Calculated properties

4H-silicon carbide, As-F pair (AsSi–FC), 4H polytype, charge +1, spin 1/2, on the hexagonal site of Si and the quasi-cubic site of C, about C1 symmetry, nucleus: C with 4 Si at 1.87 to 1.89 Å, 4.62 Å from the atom with the most spin; hybrid DFT (HSE06); principal ¹³C hyperfine coupling constant of smallest magnitude: 20.4 MHz; middle principal component of the carbon-13 HFC tensor (ordered by magnitude): 20.5 MHz; A(¹³C) principal value (largest in magnitude): 23.7 MHz; core spin-polarisation contribution to the ¹³C Fermi contact term: -0.47 MHz